DFT results

r2SCAN shifted to the HSE06 gap predicts that BaSm2ZnO5 (Pnma) has a real part of the refractive index for E ∥ a at 589 nm of 2.06, a refractive index for 589 nm light polarised parallel to the b-axis of 2.04 and a real part of the refractive index for E ∥ c at 589 nm of 2.03. r2SCAN+rVV10 predicts that CsRh5Te8 (C2/m) has a principal component of the electric field gradient at the cesium site of 6.55 ×10²¹ V/m², an asymmetry parameter η of the Cs EFG tensor of 0.72, a magnitude of the Cs quadrupole coupling constant of 0.544 MHz and a highest zero-field quadrupole resonance frequency of the Cs nuclei of 0.110 MHz. r2SCAN+rVV10 predicts that VO2F (Pnma) has a V/N of 11.7 Å³ per atom. r2SCAN gives ScNi2Ge (P6_3/mmc) an ε_2 at 3 eV excluding the intraband (Drude) term of 11 and an ε_2 at 5 eV excluding the intraband (Drude) term of 9.5. r2SCAN predicts that Sc2ZnAl3 (Fmmm) has a volume-normalized absorption cross section of a small nanosphere in water (400–700 nm) of 15 μm²/μm³ and a volume-normalized absorption cross section of a small nanosphere in water (700–1350 nm) of 5.5 μm²/μm³. r2SCAN+rVV10 gives ordered PtTe0.5Se1.5 (C2/m) an electron effective mass m* (in-plane) of 0.39 m0, a density of states effective mass for electrons of 1.1 m0, an effective density of states in the conduction band at room temperature of 2.9e+19 cm⁻³, an energy separation to the next conduction band of 0.37 eV, an effective hole mass of 0.85 m0 and a m_h* (∥ layers) of 0.82 m0. r2SCAN predicts that ZrPtSi3 (P2/m) has an elastic shear modulus of 74.0 GPa, a Young's modulus (Y) of 192 GPa, a Poisson's ratio ν of 0.29, a crystallographic density D_x of 7.39 g/cc, an incompressibility K of 153 GPa and an A_U of 0.29. r2SCAN gives KLiRhF6 (P312) a ΔE_f of -2.42 eV/atom. r2SCAN gives Ba8NiPdAu2 (P2/m) a resistivity × MFP, worst axis of 47.9 ×10⁻¹⁶ Ω m². r2SCAN predicts that KTP-type RbTiO(PO4) has an average QTAIM atomic volume of Rb of 25.3 Å³, an average QTAIM atomic volume of Ti of 7.0 Å³, an average QTAIM atomic volume of P of 2.8 Å³ and an average QTAIM atomic volume of O of 15.2 Å³. r2SCAN+rVV10 predicts that CuTe2 (P-3m1) has a 3d-projected local density of states at the Fermi level per eV per copper atom of 0.19, a 5s-projected local density of states at the Fermi level per eV per tellurium atom of 0.022 and a 5p-projected local density of states at the Fermi level per eV per tellurium atom of 0.58. r2SCAN gives Sr2RhZrO6 (C2/m) a volume magnetization μ_0M of 0.090 T and a spin polarization at the Fermi level of -100 %. r2SCAN predicts that Ca3UO6 (P21/c) has a nearest-neighbour U–O distance of 2.06 Å and a nearest-neighbour Ca–O distance of 2.28 Å. r2SCAN+rVV10 gives BaLa4S5 (C2/m) a nearest-neighbour La–S distance of 2.92 Å and a nearest-neighbour Ba–S distance of 3.06 Å. r2SCAN predicts that Ni3Ga4 (Ia-3d) has an average QTAIM charge of Ni of -0.40 e and an average QTAIM charge of Ga of 0.30 e. r2SCAN predicts that Tm8Rh5C12 (C2/m) has a resistivity × MFP, worst axis of 67.5 ×10⁻¹⁶ Ω m².